{"compound": "interstitial H at the coincident interface between θ-phase CuAl2(001) with Al termination and WC-prototype TaN(0001) with N termination", "system": "one solute atom per 1.08 nm², matched at 3:15 surface cells, rotated by 15°, TaN strained by 0.1% and -3.7%", "method": "DFT-PBEsol", "remark": "not checked against measurements; an idealized interface, with no sites tried inside the TaN", "most negative segregation energy from an interstitial site in bulk CuAl2 (negative if segregation is favoured) [eV]": -0.53}